First-principles data

BiIn2CrO6 (R3); r2SCAN+U; calculated bandgap: 2.61 eV
(H3O)2C2O2N8 (#12); r2SCAN+rVV10; calculated bandgap: 3.30 eV